## cadmium polonide (CdPo) (#58), (010) surface
r²SCAN results
specific surface energy: 0.13 J/m2

## (001)-oriented C2CuF12Fe2O4Sn surface (#15)
r2SCAN+rVV10 results
remark: may be polar
specific surface energy: 0.58 J/m2

## (001)-oriented CoInPd14Th4 surface (#12)
r²SCAN results
specific surface energy: 1.24 J/m2

## (010)-oriented GaH2Nb10Sn7V14 surface (#47)
r²SCAN results
specific surface energy: 1.87 J/m2

## Ca3N2 (R-3c), (10-14) surface
r²SCAN results
specific surface energy: 1.07 J/m2

## (211)-oriented CuMn3NaSe4 surface (#215)
r²SCAN results
specific surface energy: 0.48 J/m2

## (30-2)-oriented Al10Co3Fe7 surface (#10)
r²SCAN results
specific surface energy: 2.15 J/m2

## (0001)-oriented BiFe9Ge4HfSi2 surface (#160)
r²SCAN results
specific surface energy: 0.69 J/m2

## cyclododecasulfur (sulfur), (021) surface
r2SCAN+rVV10 results
specific surface energy: 0.14 J/m2

## (100)-oriented CoMn2Si surface (#129)
r²SCAN results
specific surface energy: 1.95 J/m2

## (130)-oriented Hf3Se surface (#63)
r²SCAN results
specific surface energy: 1.49 J/m2

## (114)-oriented KLa5LiMoO18Tc4 surface (#1)
r²SCAN results
remark: may be polar
specific surface energy: 1.31 J/m2

## (2-1-11)-oriented Co15Ni2Pd surface (#162)
r²SCAN results
specific surface energy: 2.35 J/m2

## (015)-oriented Li7SbTe2 surface (#44)
r²SCAN results
specific surface energy: 0.35 J/m2

## (114)-oriented BaI4Pt surface (#140)
r²SCAN results
specific surface energy: 0.18 J/m2

## (001)-oriented LaMnSbTe surface (#129)
r2SCAN+rVV10 results
specific surface energy: 0.47 J/m2